DFT results

Calculations on a (001)-oriented orthorhombic EuPdGa3 surface (Cmcm) (outermost layer half a layer of Ga, subsurface EuPdGa) with r2SCAN yield a surface energy of 1.2 J/m2.
With r2SCAN, we obtain for a (100)-oriented orthorhombic Bi2MoO6 surface (Pca21) (outermost layer O (out of 3 O), subsurface 2 O (out of 3 O) and O) a surface energy of 0.7 J/m2.
With r2SCAN, we obtain for a (100)-oriented LiScSi2O6 clinopyroxene surface (C2/c) (outermost layer half a layer of O, subsurface O, Si, half a layer of O and LiSc) a surface energy of 1.2 J/m2.
Calculations on a (110)-oriented cubic HoPo surface (Fm-3m) (outermost layer HoPo, subsurface HoPo) with r2SCAN+rVV10 yield a surface energy of 0.8 J/m2.
With r2SCAN, we obtain for the (10-11) surface of MgPdF6 (R-3) (ending in half a plane of Mg over F) a surface energy of 0.8 J/m2.
Calculations on a (110)-oriented cubic YNiSb surface (F-43m) (outermost layer YNiSb, subsurface YNiSb) with r2SCAN yield a surface energy of 1.4 J/m2.
Calculations on a (100)-oriented cubic Zr4Ir2N surface (Fd-3m) (outermost layer half a layer of Zr, subsurface Zr) with r2SCAN yield a surface energy of 2.2 J/m2.
Calculations on a (10-10)-oriented hexagonal LaNiP surface (P63/mmc) (outermost layer Ni (out of NiP), subsurface P (out of NiP) and 2 La) with r2SCAN yield a surface energy of 1.4 J/m2.
Calculations on the (-113) surface of C26H22Bi2Br6S4 (P-1) (ending in H over H2S) with r2SCAN+rVV10 yield a surface energy of 0.2 J/m2.
Calculations on a (100)-oriented tetragonal YGa6 surface (P4/nbm) (outermost layer half a layer of YGa2, subsurface 2 Ga) with r2SCAN yield a surface energy of 0.8 J/m2.
With r2SCAN, we obtain for a (111)-oriented cubic Rh2CuGa surface (Fm-3m) (outermost layer half a layer of Ga, subsurface Rh) a surface energy of 2.3 J/m2.
With r2SCAN, we obtain for a (001)-oriented tetragonal La2Au4GeSi3 surface (P-4m2) (outermost layer half a layer of Au, subsurface Si) a surface energy of 1.3 J/m2.
With r2SCAN, we obtain for the (001) surface of KCuZrSe3 (Cmcm) (ending in half a plane of KCuSe over Se) a surface energy of 0.4 J/m2.
Calculations on a (01-1)-oriented triclinic La(H2PO2)3·H2O surface (P-1) (outermost layer H, subsurface H, 2 H, P and O) with r2SCAN+rVV10 yield a surface energy of 0.2 J/m2.
With r2SCAN, we obtain for a (110)-oriented orthorhombic Pr2TiO5 surface (Pnma) (outermost layer half a layer of O, subsurface Pr, Pr, Ti, 3 O, 3 O, Ti, Pr, Pr, 4 O and Pr) a surface energy of 0.9 J/m2.
Calculations on a (101)-oriented tetragonal Heusler Rh2CoSb surface (outermost layer half a layer of Sb, subsurface Rh) with r2SCAN yield a surface energy of 1.8 J/m2.
With r2SCAN, we obtain for the (210) surface of LaInF6 (Fm-3m) (ending in F over F, F, LaInF2 and F) a surface energy of 0.7 J/m2.
Calculations on a (001)-oriented monoclinic Ag3BiCd2O6 surface (C2/m) (outermost layer half a layer of Ag, subsurface 3 O) with r2SCAN yield a surface energy of 1.1 J/m2.
With r2SCAN, we obtain for a (10-12)-oriented trigonal Mg2CdO3 surface (P-3m1) (outermost layer Mg2CdO3, subsurface Mg2CdO3) a surface energy of 0.9 J/m2.
With r2SCAN, we obtain for the (110) surface of RhSbO4 (I41md) (ending in 2 O over RhSb) a surface energy of 1.6 J/m2.
With r2SCAN, we obtain for a (10-11)-oriented Ti2GaN MAX phase surface (outermost layer half a layer of N, subsurface Ga) a surface energy of 2.0 J/m2.
Calculations on a (001)-oriented monoclinic Ga2Ge2O7 surface (P21/c) (outermost layer half a layer of O, subsurface O) with r2SCAN yield a surface energy of 0.8 J/m2.
Calculations on the (101) surface of U4Al7Si5 (I4/mmm) (ending in half a plane of Al2Si2 over U2Al) with r2SCAN yield a surface energy of 1.4 J/m2.
With r2SCAN, we obtain for a (010)-oriented orthorhombic MgAlON surface (Pca21) (outermost layer MgO, subsurface AlN) a surface energy of 1.4 J/m2.
With r2SCAN+rVV10, we obtain for a (001)-oriented tetragonal LiLaBi2 surface (P4/nmm) (outermost layer half a layer of Bi, subsurface La) a surface energy of 0.9 J/m2.
With r2SCAN, we obtain for the (001) surface of Na5Al3F14 (P4/mnc) (ending in half a plane of Na over F) a surface energy of 0.6 J/m2.
Calculations on a (10-1)-oriented monoclinic BiIn2GaS6 surface (P21/m) (outermost layer S (out of InS), subsurface In (out of InS) and S) with r2SCAN+rVV10 yield a surface energy of 0.4 J/m2.
Calculations on a (010)-oriented orthorhombic Ca2Ga2O5 surface (Ima2) (outermost layer half a layer of O, subsurface O) with r2SCAN yield a surface energy of 1.3 J/m2.
Calculations on a (010)-oriented monoclinic YMoN3 surface (C2/c) (outermost layer 2 N, subsurface Y) with r2SCAN yield a surface energy of 1.1 J/m2.
With r2SCAN, we obtain for a (101)-oriented tetragonal NaMgAs surface (P4/nmm) (outermost layer Na, subsurface Mg) a surface energy of 0.5 J/m2.
Calculations on the (110) surface of Sc4O (Cmce) (ending in half a plane of O over 2 Sc) with r2SCAN yield a surface energy of 1.4 J/m2.
Calculations on a (01-11)-oriented trigonal In2Te surface (P-3m1) (outermost layer In2Te, subsurface In2Te) with r2SCAN+rVV10 yield a surface energy of 0.4 J/m2.